First-principles data

With r²SCAN, we obtain for Cu substituting for Al at the metastable form of the Σ5 (310)[001] symmetric tilt grain boundary in θ-CuAl2 (substituting on the most open Al site, one antisite atom per 0.91 nm²) (remark: not checked against measurements) an E_seg vs. substitutional solute in bulk CuAl2 (E_seg < 0: segregation favored) of -0.02 eV.